Calculated properties

MEAM (force field) predicts that CoCu(11$\bar{2}$0) surface (space group P$\bar{6}$m2, no. 187) (8.7 Å slab) has a surface energy per unit area of 1.69 J/m^2.
vdW-DF2 gives a neutral C interstitial in Li2RhPtGa4 (space group R-3m) (32-atom cell, from the pure elements) (remark: doubtful: it includes the strain energy of another functional's geometry) a formation energy E$_{f}$ of 3.48 eV.
DFT (r2SCAN) gives Ti$_{2}$Pt$_{2}$GeSi(11$\bar{2}$0) surface (space group R3m, no. 160) (10.4 Å slab) an ionization potential of 4.33 eV.
DFT-PBE gives a sheet of ZnGa2P2I2 an average nearest-neighbor distance of 2.437 angstrom, a vertical height h between the lowest and highest atoms of 3.347 angstrom, a unit-cell edge length a of 7.832 angstrom, a lattice constant b of 8.317 angstrom and an average distance between Ga and its 2 nearest neighbours of 2.361 angstrom.
MACE-MPA-0+D3(BJ) (machine-learned potential) gives Zn4Sn2SiGeO12 (space group R3) a volume per atom of 10.3 Å^3/atom.
DFT (LDA) gives SrCaZrTiO$_{6}$ (space group I$\bar{4}$, no. 82) a volume per atom of 12.0 Å^3/atom.
DFT-PBEsol gives silver(II,III) oxide(010) surface (space group P2$_{1}$/c, no. 14) (9.2 Å slab) a surface energy per unit area of 1.07 J/m^2.
DFT-PBEsol gives substitutional Zn on the As site in NiAs$_{2}$O$_{4}$ (space group P4$_{2}$/mbc, no. 135) (site fraction 1/8) a unit-cell edge length a of 8.099 angstrom, a c of 5.784 angstrom, an average of the 3 shortest interatomic distances from the doping site of 1.851 angstrom and a lattice volume change on a per-atom basis of 0.745 %.